Computed values

Task: estimate the r2SCAN+rVV10 result for a single O2 molecule on an intact free-standing monolayer of InSe (remark: r2SCAN+rVV10 missed its lab check on the few such cases measured; the molecule can also react with the sheet).
Answer: energy of physisorption (negative if energetically favourable) -0.094 eV

Q: What does rev-vdW-DF2 give for atomic N on the Mo/Si-terminated tetragonal MoSi2(110) surface (1.9 nitrogen atoms per square nanometre, energetically most favourable site) (remark: this method missed its lab check on pure metals)?
A: The adsorption energy of N relative to gas-phase NH3 − 3/2 H2 (negative = exothermic) is -0.44 eV.